As3La3LuSb3Y2 (#8) / r²SCAN (remark: without LO-TO splitting) / highest-frequency Γ mode without LO–TO splitting 174 cm⁻¹